Calculated properties

1. LaFe4Al8 in C2/m, Ga substituting for Al (10-fold site), 1 in 16: vdW-DF-C09 density of states within about 0.4 eV of the Fermi level 0.629 states/eV per atom, spin polarisation near the Fermi level -32.81 %, net spin moment of the cell 11.28 μB, largest spin moment on one atom 1.494 μB
2. Al4CuNi3 in No. 47, point defect Au(Cu), 1 in every 4 substituted: r2SCAN+SOC density of states within about 0.4 eV of the Fermi level 0.332 states/eV per atom
3. Mo6Nb in No. 148, neutral point defect V(Nb), 35 atoms/cell: DFT-HSE06 density of states within about 0.4 eV of the Fermi level 0.472 states/eV per atom
4. austenite (iron), point defect Cd(Fe), 1 in every 27 substituted: r2SCAN+rVV10 density of states within about 0.4 eV of the Fermi level 0.842 states/eV per atom, spin polarisation near the Fermi level -68.61 %, net spin moment of the cell 73.42 μB, largest spin moment on one atom 2.948 μB
5. Sn7Rh3 in No. 229, neutral point defect V(Rh), 40 atoms/cell: r2SCAN+SOC density of states within about 0.4 eV of the Fermi level 0.406 states/eV per atom
6. MoHf2C2N in No. 44: optB88-vdW density of states within about 0.4 eV of the Fermi level 0.359 states/eV per atom
7. PdAuSb4 in P4/mmm: rMS-RPBEl density of states within about 0.4 eV of the Fermi level 0.375 states/eV per atom
8. TiFeH in Pmma: DFT (LDA) density of states within about 0.4 eV of the Fermi level 0.634 states/eV per atom
9. Y4SiPTe2 in P2/m: DFT-HSE06 density of states within about 0.4 eV of the Fermi level 0.241 states/eV per atom, shear modulus (Hill average) 47.19 GPa, Young's modulus (Hill average) 116.0 GPa, Poisson's ratio (Hill average) 0.229, longitudinal speed of sound in a polycrystal 5.050 km/s, transverse speed of sound in a polycrystal 2.995 km/s
10. GaRhV6 in No. 200: DFT-HSE06 density of states within about 0.4 eV of the Fermi level 0.691 states/eV per atom
11. Pd13Si2 in P-1: DFT-r2SCAN density of states within about 0.4 eV of the Fermi level 0.772 states/eV per atom
12. Ta3Si2 in No. 127, point defect Sn(Si), 1 in every 12 substituted: DFT-PBEsol density of states within about 0.4 eV of the Fermi level 0.527 states/eV per atom
13. Sn3Pd2Y3 in No. 157, point defect Co(Pd), 1 in every 6 substituted: DFT-r2SCAN density of states within about 0.4 eV of the Fermi level 0.476 states/eV per atom
14. HfRh2Zn in Fm-3m, neutral Rh-on-Hf antisite, 32-atom cell: GAM density of states within about 0.4 eV of the Fermi level 0.388 states/eV per atom
15. Nb2MoCN2 in P3m1, Pb substituting for Nb (next to 3 C and 3 N), 1 in 8: DFT-r2SCAN density of states within about 0.4 eV of the Fermi level 0.172 states/eV per atom
16. GaZn2AuSr in No. 107: TM density of states within about 0.4 eV of the Fermi level 0.465 states/eV per atom
17. Zn2Y3Si4 in No. 12, neutral point defect Y(Zn), 27 atoms/cell: DFT-PBEsol density of states within about 0.4 eV of the Fermi level 0.350 states/eV per atom
18. BaMg2AgSi in Fmm2: DFT-PBEsol density of states within about 0.4 eV of the Fermi level 0.450 states/eV per atom
19. TiWMn4 in F-43m, neutral Ti vacancy, 24-atom cell: DFT-HSE06 density of states within about 0.4 eV of the Fermi level 0.804 states/eV per atom
20. RhRu4Sc5 in No. 123, point defect Nb(Sc) (site 2 of 3), 1 in every 20 substituted: DFT-r2SCAN density of states within about 0.4 eV of the Fermi level 0.651 states/eV per atom
21. ordered Co2VSi0.5Ge1.5 in No. 38: DFT-HSE06 (remark: doubtful: the cell isn't fully relaxed) density of states within about 0.4 eV of the Fermi level 0.261 states/eV per atom, spin polarisation near the Fermi level 41.50 %, largest spin moment on one atom 2.569 μB, energy of mixing from Co2VSi2 and Co2VGe2 in the I4/mmm structure -111.4 meV/atom
22. Ni4Sc3Y in No. 166, neutral point defect V(Y), 32 atoms/cell: DFT-PBEsol density of states within about 0.4 eV of the Fermi level 0.679 states/eV per atom
23. NiCoZr3Si3 in No. 38, point defect Au(Ni), 1 in every 6 substituted: r2SCAN+rVV10 density of states within about 0.4 eV of the Fermi level 0.624 states/eV per atom
24. AgAu3La2Si4 in No. 115, neutral point defect O(i), 30 atoms/cell: r2SCAN-L density of states within about 0.4 eV of the Fermi level 0.331 states/eV per atom
25. MgNi4Al8 in C2/m, neutral Ni-on-Al antisite (14-fold site), 26-atom cell: DFT-r2SCAN density of states within about 0.4 eV of the Fermi level 0.368 states/eV per atom
26. delta-Ni2Al3, point defect Si(Ni), 1 in every 18 substituted: DFT-r2SCAN density of states within about 0.4 eV of the Fermi level 0.221 states/eV per atom
27. NiCo5ZrSi6 in No. 35: DFT (LDA) density of states within about 0.4 eV of the Fermi level 0.660 states/eV per atom
28. 2H-TaSe2 in P63/mmc: optB88-vdW density of states within about 0.4 eV of the Fermi level 0.664 states/eV per atom
29. Pd9MnTi2 in No. 123, neutral point defect V(Mn), 48 atoms/cell: DFT-r2SCAN density of states within about 0.4 eV of the Fermi level 0.605 states/eV per atom, spin polarisation near the Fermi level 2.60 %, net spin moment of the cell 13.11 μB, largest spin moment on one atom 4.151 μB
30. Ga2PtMg6 in No. 157, point defect In(Mg) (13-fold site), 1 in every 36 substituted: optPBE-vdW density of states within about 0.4 eV of the Fermi level 0.357 states/eV per atom
31. Mo2TiWS8 in No. 44: DFT (LDA) density of states within about 0.4 eV of the Fermi level 0.295 states/eV per atom
32. Al6CuNi3Ru2 in No. 99, neutral point defect V(Ru) (site 2 of 2), 48 atoms/cell: DFT-HSE06 density of states within about 0.4 eV of the Fermi level 0.254 states/eV per atom